Calculated properties

Task: estimate the r2SCAN+D3(BJ)-ATM result for the (11-20) trigonal Na₂O₂Sr surface (P-3m1) (11.2 Å slab).
Answer: surface energy 1.08 J/m²

Q: What does r2SCAN+D4 give for the (010) monoclinic ordered Cd₀.₇₅Hg₀.₂₅S₀.₇₅Se₀.₂₅ surface (Cm) (8.4 Å slab) (remark: doubtful: it includes the strain energy of another functional's geometry)?
A: The surface energy is 0.42 J/m².

Q: What does PBEsol give for the (110) tetragonal NbRu₄Ti₃ surface (P4/mmm) (4.3 Å slab)?
A: The surface energy is 2.53 J/m².

Q: What does MACE-MPA-0 (machine-learned potential) give for the (110) tetragonal Fe₃ScTi₂ surface (P4/mmm) (12.5 Å slab)?
A: The surface energy is 2.00 J/m².

Q: What does PBEsol give for the (110) surface of Sc2NiAl (P4/mmm) (4.5 Å film)?
A: The surface energy is 1.48 J/m².

Task: estimate the LDA result for the (100) tetragonal Ag₃AlLa surface (I4mm) (8.6 Å slab) (remark: doubtful: it includes the strain energy of another functional's geometry).
Answer: surface energy 1.07 J/m²

Q: What does HSE06 give for the (100) monoclinic BiCuMnSe₃ surface (P2₁/m) (15.1 Å slab) (remark: not the ground state)?
A: The surface energy is 0.11 J/m².

Q: What does rev-vdW-DF2 give for the (10-10) surface of Mg2Ir3Sb (P-3m1) (3.8 Å film) (remark: doubtful: it includes the strain energy of another functional's geometry)?
A: The surface energy is 1.75 J/m².

Q: What does HISS give for the (10-10) hexagonal AuPt surface (P6₃/mmc) (14.5 Å slab) (remark: doubtful: it includes the strain energy of another functional's geometry)?
A: The surface energy is 1.20 J/m².

Task: estimate the PBEsol result for the (110) surface of Pd2ZnIn (Fm-3m) (4.4 Å film).
Answer: surface energy 1.14 J/m²

Task: estimate the PET-OMat-S (machine-learned potential) result for the (110) tetragonal La₄Se₅Sr surface (I4/mmm) (12.1 Å slab).
Answer: surface energy 0.43 J/m²

Q: What does WC give for the (010) monoclinic MnMo₂V₆ surface (C2/m) (6.4 Å slab) (remark: doubtful: it includes the strain energy of another functional's geometry)?
A: The surface energy is 3.10 J/m².

Task: estimate the HSE06 result for the (010) orthorhombic NiV₅ surface (Cmmm) (12.0 Å slab) (remark: doubtful: it includes the strain energy of another functional's geometry).
Answer: surface energy 3.22 J/m²

Q: What does SOGGA give for the (001) tetragonal CoPd₂ surface (I4/mmm) (22.2 Å slab) (remark: doubtful: it includes the strain energy of another functional's geometry)?
A: The surface energy is 1.92 J/m².

Task: estimate the PBEsol result for the (100) monoclinic CoInTi₂ surface (C2/m) (12.3 Å slab).
Answer: surface energy 1.83 J/m²

Task: estimate the r2SCAN+rVV10 result for the (001) monoclinic F₈Ni₂Pt surface (C2/m) (8.3 Å slab) (remark: not the ground state).
Answer: surface energy 0.37 J/m²

Q: What does r2SCAN+SOC give for the (11-20) trigonal BInP₂ surface (P3m1) (3.6 Å slab) (remark: doubtful: it includes the strain energy of another functional's geometry)?
A: The surface energy is 0.07 J/m².

Q: What does r²SCAN give for the (110) tetragonal Al₄CuIr₃ surface (P4/mmm) (4.2 Å slab)?
A: The surface energy is 2.05 J/m².

Task: estimate the PBEsol result for the (001) monoclinic Ga₂La₅ surface (C2/c) (8.7 Å slab) (remark: doubtful: the cells may differ in a second way, such as a distortion that only some of them made, so their differences needn't come from the stated change).
Answer: surface energy 0.88 J/m²

Task: estimate the PBEsol result for the (11-20) surface of ZnHfN2 (R-3m) (13.2 Å film).
Answer: surface energy 1.36 J/m²

Task: estimate the BLYP result for the (100) tetragonal Co₂MoPt surface (I-4m2) (7.3 Å slab) (remark: doubtful: it includes the strain energy of another functional's geometry).
Answer: surface energy 2.18 J/m²

Task: estimate the SOGGA result for the (0001) rhombohedral Mo₂Nb₂V₃ surface (R-3m) (12.5 Å slab) (remark: doubtful: it includes the strain energy of another functional's geometry).
Answer: surface energy 3.13 J/m²

Task: estimate the HSE06 result for the (100) orthorhombic Ca₂IrPdZn surface (Imm2) (8.3 Å slab) (remark: doubtful: it includes the strain energy of another functional's geometry).
Answer: surface energy 1.05 J/m²

As measured, Fe (Im-3m) has a mean surface energy of 2 J/m².
Q: What does rMS-RPBEl give for the (111) surface of Fe (Fm-3m) (11.8 Å film) (remark: doubtful)?
A: The surface energy is 2.35 J/m².

Task: estimate the HISS result for the (001) orthorhombic O₄SiSr₂ surface (Fddd) (6.4 Å slab) (remark: doubtful: it includes the strain energy of another functional's geometry).
Answer: surface energy 0.78 J/m²

Q: What does LDA give for the (010) surface of Au2GaSn2 (Cmc21) (19.4 Å film) (remark: doubtful: it includes the strain energy of another functional's geometry)?
A: The surface energy is 0.60 J/m².

Task: estimate the LDA result for the (110) tetragonal ordered W₀.₅Mo₀.₅Al surface (P4mm) (6.8 Å slab) (remark: doubtful: it includes the strain energy of another functional's geometry).
Answer: surface energy 2.17 J/m²

Task: estimate the MACE-MPA-0 (machine-learned potential) result for the (11-20) trigonal BaO₆PtRu surface (P312) (5.3 Å slab).
Answer: surface energy 0.62 J/m²

Task: estimate the LDA result for the (010) monoclinic CdClO₂Sb surface (P2₁/m) (8.0 Å slab) (remark: doubtful: it includes the strain energy of another functional's geometry).
Answer: surface energy 0.72 J/m²

Q: What does vdW-DF3-opt2 give for the (001) surface of SrP2 (P21/c) (11.9 Å film) (remark: doubtful: it includes the strain energy of another functional's geometry)?
A: The surface energy is 0.84 J/m².

Task: estimate the PBEsol result for the (10-10) trigonal AgCu₂Sb₂Sr surface (P-3m1) (3.8 Å slab).
Answer: surface energy 0.90 J/m²

Task: estimate the PET-MAD-S 1.6 (machine-learned potential) result for the (100) tetragonal Ge₂Ta₃ surface (P4/mbm) (3.4 Å slab).
Answer: surface energy 2.43 J/m²